Simulation summary

## ordered Hf0.5Zr0.5O2 (space group Pc), Sr replacing Hf, polar orthorhombic phase, Hf and Zr in alternate (001) planes, charge -1, spin 1/2, about C1 symmetry, nucleus: Hf with 7 O at 2.03 to 2.26 Å, 2.08 Å from the atom with the most spin
HSE06 hybrid DFT results
remark: this charge is never the stable one; the isotropic part lacks core polarization
principal ¹⁷⁷Hf hyperfine value (smallest in size): -24.1 MHz
principal ¹⁷⁷Hf hyperfine value (middle in size): -25.7 MHz
principal ¹⁷⁷Hf hyperfine value (largest in size): -27.4 MHz

## otherwise H-passivated Ge(001)-2×1 surface, reaction Ga(CH3)2* + H* → GaCH3* + CH4(g) (elimination from an adsorbed fragment; the group's CH3 leaves with the other site's H) at the two atoms of one dimer (Ge-Ga(CH3)2 and Ge-H), lateral cell area of 2.56 nm²
transition-state theory on ωB97M-V//r²SCAN+rVV10 with a CCSD(T) cluster correction results
remark: not checked against measurements
log10 of the rate constant of crossing the barrier in s⁻¹ (300 °C): -4.7
log10 of the rate constant of crossing the barrier in s⁻¹ (400 °C): -2.1
log10 of the rate constant of crossing the barrier in s⁻¹ (500 °C): -0.2

## Mo(110), with half a layer of O in threefold hollows (2×1), Mo atom (bonded to O and 4 Cl, and to O of the surface) of intact adsorbed MoOCl4, coverage 0.89 per nm²
r²SCAN on r²SCAN+rVV10 geometries results
remark: partly dissociated, with a bond stretched by over 18%; at best metastable, as a reacted form is lower
Bader charge of Mo (ground state): 1.92 e
Bader charge of Mo (with the core hole, counting its charge): 1.62 e
local spin moment of Mo (ground state): 1.56 μB
local spin moment of Mo (with the core hole): 2.21 μB
adsorbate's gain of Bader electrons with the core hole (which overstates the charge transfer): 1.05

## sapphire (Al2O3), C replacing O complexed with Mg replacing Al, charge -1, spin 1, about C1 symmetry, nucleus: C with 3 Al at 1.90 to 2.07 Å and 1 Mg at 2.20 Å, part of the defect and with the most spin
HSE06 hybrid DFT results
principal ¹³C hyperfine value (smallest in size): -50.3 MHz
principal ¹³C hyperfine value (middle in size): 52.4 MHz
principal ¹³C hyperfine value (largest in size): 59.9 MHz
core-polarization part of the isotropic ¹³C hyperfine coupling: -79.4 MHz

## initially clean Rh(111) after adsorption of 4.0 O atoms per nm², removal of one surface atom as RhO2(g), A = 0.75 nm² per surface cell
rev-vdW-DF2//r²SCAN+rVV10 results
remark: not checked against measurements; an upper bound; its electronic state is in doubt; r2SCAN+rVV10's magnetism here may be an artefact
removal energy (at the easiest site found, with any ligands taken from the surface): 7.11 eV

## gaseous Co(MeCp)H, name: hydrido(methylcyclopentadienyl)cobalt
binary-encounter-Bethe (BEB) theory on G0W0 levels//ωB97X-D3(BJ) results
remark: not checked against measurements
total electron-impact ionization cross section at 70 eV: 18.0 Å²
total electron-impact ionization cross section at 100 eV: 17.9 Å²
total electron-impact ionization cross section at 200 eV: 14.8 Å²
total electron-impact ionization cross section at 500 eV: 9.12 Å²
total electron-impact ionization cross section at 1000 eV: 5.65 Å²

## h-BN (space group P6_3/mmc), B on the N site complexed with C replacing N, at the measured lattice, charge 0, spin 1/2, about C1 symmetry, nucleus: B with 2 N at 1.42 Å and 1 B at 1.60 Å, 1.6 Å from the atom with the most spin
r²SCAN on HSE06 geometries results
remark: in a test radical the isotropic part was over 25% off the all-electron value
isotropic ¹¹B hyperfine coupling a: 4.61 MHz
axial ¹¹B hyperfine coupling b (A∥ = a + 2b): 6.28 MHz

## amorphous Si3N4 slab bearing 4.3 NH2 and 4.3 NH per square nanometer of surface, band of the bend of NH bonded to Hf and two Si (the lower in wavenumber of 2 such; one mode per cell) at the reacting site after the step N-H* + Hf(NMe2)4 → N-Hf(NMe2)3* + HNMe2, A_cell = 1.2 nm²
rev-vdW-DF2 results
remark: such values missed their lab check in r2SCAN+rVV10; one small patch, and a learned potential made the glass; the product may have lower forms
harmonic wavenumber: 946 cm-1

## Al0.75Sc0.25N in the layered hexagonal phase constrained flat, with anion-site O at 6.25% and compensating cation vacancies at 2.08% of cation sites, epitaxially strained to the (0001) plane of the wurtzite phase at +2% biaxial strain, single Al35Sc12N45O3 SQS
r²SCAN+rVV10 results
remark: not checked against measurements
energy relative to the wurtzite film: 161.7 meV per formula unit

## solid W(iPr-amd)(C3H7N)Cl3 (C3H7N has SMILES CC(C)[N-2]), molecular solid, space group P21/c, 8 f.u. per primitive cell, ordered approximation to the disordered crystal
PBE0-D4//rev-vdW-DF2 results
remark: the same calculation in rev-vdW-DF2 missed its lab check on differences between like compounds
static sublimation energy (no vibrations): 115.0 kJ/mol
sublimation enthalpy at 298 K (estimated as the static energy minus 2RT): 110.0 kJ/mol
D4 dispersion part of the static sublimation energy: 107.9 kJ/mol

## formation of 2 OH_ads from H2O2_ads on the Ir(111) surface initially covered with 1.9 × 10¹⁴ Cp per cm², lateral cell area: 1.61 nm²
harmonic transition-state theory on optB88-vdW//rev-vdW-DF2 results
remark: the same calculation in rev-vdW-DF2 missed its lab check on clean surfaces' barriers; the layer has a lower arrangement that the search missed
log10 of the forward rate constant in s⁻¹ (200 °C): 13.0
log10 of the forward rate constant in s⁻¹ (300 °C): 13.1
log10 of the forward rate constant in s⁻¹ (400 °C): 13.0
log10 of the backward rate constant in s⁻¹ (300 °C, per site at unit coverages): -9.4

## single Si atom on a pristine freestanding 1H-WSe2 monolayer, at a site where it displaces an atom of the sheet
r²SCAN+rVV10 results
remark: bonds of the sheet break open
distance from the sheet's mid-plane: 1.66 Å
lateral distance from the defect's centre: 1.91 Å
shortest distance from the guest Si to the sheet's Se: 2.13 Å
shortest distance from the guest Si to the sheet's W: 2.54 Å

## amorphous indium gallium zinc oxide with an atomic ratio of In:Ga:Zn = 1:2:1, O atom (bonded to 1 In and 2 Ga; 3.32 Å from the defect) at interstitial H (charge -1; as a hydroxyl; nearest metals In at 2.6 Å, In at 2.6 Å, Ga at 2.7 Å, Ga at 2.8 Å and Ga at 3.0 Å)
LAK on r²SCAN geometries results
remark: such values missed their lab check; a learned potential made the glass; metals trap two of the electrons, and in HSE06 such forms are almost never as stable as charge +1; includes a lasting rearrangement of the glass
quadrupole coupling C_Q of ¹⁷O: 4.69 MHz

## CuAu-ordered Ga0.5Al0.5As, Sr replacing Ga, ordered alloy
r2SCAN meta-GGA results
distance from the Sr atom to its nearest neighbour, As (charge 0): 2.86 Å
displacement of the Sr atom from the lattice site (charge 0): 0.43 Å
distance from the Sr atom to its nearest neighbour, As (charge -1): 2.88 Å
displacement of the Sr atom from the lattice site (charge -1): 0.48 Å

## sixfold-coordinated site on the α-AlF3 (01-12) surface, reaction Al* + 3 F* + TMEDA(g) → Al vacancy + AlF3(TMEDA)(g) (TMEDA = tetramethylethylenediamine) at a top Al atom (originally bonded to 6 F), A = 1.92 nm² per surface cell
HSE06-D3(BJ)//r²SCAN+rVV10 results
remark: not checked against measurements
overall reaction energy per atom removed: 3.19 eV

## Si3H8* + Cl* → SiH3SiH2SiH2* + HCl* step on Ni/Si-terminated NiSi(010) in the b < a < c axis setting
r²SCAN+rVV10//rev-vdW-DF2 results
remark: not checked against measurements; an adsorbate has partly split
reaction energy (each species adsorbed separately): 0.59 eV

## bare TiN(100) modified by O replacing N (2.8 per square nanometre), recoil ejection of TiO2 from the surface, whole TiO2 group kicked away from the surface along its normal, ligands shared with neighbours included, 3 Ti-N and 8 O-Ti surface bonds, Ti 0.22 Å below the topmost atom, 0.71 nm² slab cell at 0 K
PBEsol on r²SCAN geometries results
remark: not checked against measurements
frozen-atom removal energy (to take neutral TiO2 far away with every atom frozen): 16.89 eV

## ScF3(100) at its fivefold site, reaction Sc* + 3 F* + PEt3(g) → Sc vacancy + ScF3(PEt3)(g) at a top Sc atom (originally bonded to 5 F), 1.62 nm² cell
r²SCAN+rVV10 results
remark: not checked against measurements; includes a rearrangement of the surface; the vacancy's form may be peculiar to r2SCAN+rVV10
overall reaction energy per atom removed: 3.92 eV

## initially clean SrO-ended tetragonal SrTiO3(001) slab in which 2.5 O nm⁻² have each been replaced by 2 F, removal of one surface atom as TiF4(g), A = 1.21 nm² per surface cell
HSE06//r²SCAN+rVV10 results
remark: not checked against measurements; an upper bound
removal energy (at the easiest site found, with any ligands taken from the surface): 7.79 eV

## a-In-Ga-O (cation ratio In:Ga = 1:5), Ga atom (bonded to 4 O; to 5 O without the defect; 2.20 Å from the defect) at an O vacancy holding one H (charge -1; as H on metal; the missing O was bonded to 3 Ga; nearest metals Ga at 2.0 Å, Ga at 2.2 Å, Ga at 2.2 Å, Ga at 3.4 Å and In at 3.5 Å)
r2SCAN meta-GGA results
remark: not checked against measurements; a learned potential made the glass; it may ionize in a larger cell; metals trap two of the electrons, and in HSE06 such forms are almost never as stable as charge +1; without the cell's charged background, about 0.2 eV higher per unit of positive charge; with the core hole its sign may differ
initial-state Ga 1s binding-energy shift (relative to its element's mean in the defect-free film): 0.23 eV
initial-state Ga 1s binding-energy shift (relative to the same atom without the defect): 0.18 eV

## Mg diffusion along the Σ17 (410)[001] symmetric tilt grain boundary in fcc Cu
DFT (PBEsol) results
remark: the same calculation in r2SCAN missed its lab check; may depend on the cell's width
activation energy including any defect formation (along [001]): 1.48 eV
activation energy in the easiest direction minus the bulk's: -0.40 eV
activation energy in the easiest direction minus the bulk's, plus the segregation energy: -1.43 eV

## amorphous In-Zn oxide (In:Zn = 5:1), In atom (with a share of the trapped electrons; neighbours O at 2.13, 2.18, 2.29 and 2.38 Å; nearest metal In at 2.83 Å; 3.25 Å from the defect) at interstitial H (charge -1; as a hydroxyl; nearest metals In at 2.4 Å, Zn at 2.5 Å, In at 2.7 Å, In at 2.9 Å and In at 2.9 Å)
LAK on r²SCAN geometries results
remark: such values missed their lab check, which had only other elements; a learned potential made the glass; it may ionize in a larger cell; metals trap two of the electrons, and in HSE06 such forms are almost never as stable as charge +1
quadrupole coupling C_Q of ¹¹⁵In: -316 MHz
field-gradient asymmetry η: 0.80

## SiO2(101) (α-cristobalite, 4.9 single silanols/nm²), band of the bend of OH bonded to Hf and Si (one mode per cell) at the reacting site after the step O-H* + HfI4 → O-HfI3* + HI, A_cell = 1.6 nm²
rev-vdW-DF2 results
remark: such values missed their lab check in r2SCAN+rVV10; the product may have lower forms
harmonic wavenumber: 1137 cm-1

## antipolar o-ZrO2 (001) film (Pbca, freestanding, 6 cation layers thick), indexing cell 10.1 × 5.3 × 5.1 Å, biaxial strain: +3%, adsorbates: none
LDA on r²SCAN+rVV10 geometries results
remark: not checked against measurements; it may have no barrier to the lower form; only metastable
surface energy (mean of both faces, relative to the equally strained crystal): 1.69 J/m²
energy relative to the bulk monoclinic (P21/c) phase without strain: 654.7 meV per cation
magnitude of the difference between its faces' vacuum levels: 0.01 eV

## coherent Si0.5Ge0.5/Si(001) heterostructure with Si0.5Ge0.5 strained to the substrate, Si atom (bonded to 2 Si at 2.33 Å and 2 Ge at 2.38 to 2.39 Å; 2.7 Å from the defect's centre; 7.8 Å into the Si0.5Ge0.5 from the interface) at interstitial H (charge -1; 7.5 Å into the Si0.5Ge0.5 from the interface) in a stack
HSE06 ΔSCF results
remark: atoms' shifts narrowly missed their lab check; one small model of the interface; the frozen core made Si's shifts 12% too large in test molecules
core-level Si 2p binding-energy shift (relative to the same atom without the defect): -0.44 eV

## zinc blende GaAs (space group F-43m), Te replacing As complexed with a vacancy on the Ga sublattice, charge -1, spin 1/2, about Cs symmetry, nucleus: Te with 3 Ga at 2.63 to 2.65 Å, part of the defect, 3.71 Å from the atom with the most spin
HSE06 hybrid DFT results
remark: sensitive to the k-mesh; rough, as it's sensitive to the k-mesh; the isotropic part lacks core polarization; in a test radical the isotropic part was over 25% off the all-electron value
principal ¹²⁵Te hyperfine value (smallest in size): 6.88 MHz
principal ¹²⁵Te hyperfine value (middle in size): 7.84 MHz
principal ¹²⁵Te hyperfine value (largest in size): -20.3 MHz

## W (space group Im-3m), vacancy-mediated Ta diffusion on the W sublattice, path: the lowest for long-range travel
DFT (PBEsol) results
migration barrier: 1.74 eV

## all-amorphous SiO2-on-InGaZnO4 stack, Si atom (bonded to 4 O at 1.57 to 1.77 Å; 2.8 Å from the defect's centre; 4.6 Å into the amorphous SiO2 from the interface) at an O vacancy (charge +2; 3.2 Å into the amorphous SiO2 from the interface) in a stack
PBEsol ΔSCF on HSE06 geometries results
remark: atoms' shifts narrowly missed their lab check; one small model of the interface; includes a wider rearrangement of the stack; atoms move off their sites; the frozen core made Si's shifts 12% too large in test molecules
final-state (screening) part of the Si 2p shift (relative to the mean line inside the amorphous SiO2 without the defect): -0.19 eV

## product complex of the gas-phase protolysis Hf(N(CH3)2)3Cp + HI → Hf(N(CH3)2)2CpI + HN(CH3)2, singlet state
PW6B95-D3(BJ)//ωB97X-D3(BJ) results
remark: not checked against measurements
enthalpy at 298 K relative to the separated reactants: -148.4 kJ/mol

## single germanium adatom supported on monolayer PtS2 in the 1T phase
transition-state theory on HSE06//r²SCAN+rVV10 with r²SCAN+rVV10's prefactor results
remark: the same calculation in r2SCAN+rVV10 missed its lab check on barriers; only a scale, as the barrier is under 3 kT
rate per path of hopping in the easiest direction (100 °C): 1.4e+11 s⁻¹
rate per path of hopping in the easiest direction (250 °C): 3e+11 s⁻¹
rate per path of hopping in the easiest direction (400 °C): 4.7e+11 s⁻¹

## F transfer from adsorbed SiF2N(CH3)2 to the Mo/Si-terminated tetragonal MoSi2(110) surface to give SiFN(CH3)2* and F*
harmonic transition-state theory on optB88-vdW//rev-vdW-DF2 results
remark: the same calculation in rev-vdW-DF2 missed its lab check on barriers
log10 of the forward rate constant in s⁻¹ (200 °C): 2.5
log10 of the forward rate constant in s⁻¹ (300 °C): 4.5
log10 of the forward rate constant in s⁻¹ (400 °C): 5.9
log10 of the backward rate constant in s⁻¹ (300 °C, per site at unit coverages): 10.1

## OH/H-terminated Si(100)-(2×1) (one of each per dimer, all OH on the same side of the dimer row), band of the bend of SiH bonded to three Si (4 modes per cell) at the reacting site before the step O-H* + O-MoO2Cl* → (O)2MoO2* + HCl (earlier: MoO2Cl2 binds at O-H and loses Cl as HCl), A_cell = 1.2 nm²
r²SCAN+rVV10 results
harmonic wavenumber of the band's lowest mode: 598 cm-1
harmonic wavenumber of the band's highest mode: 629 cm-1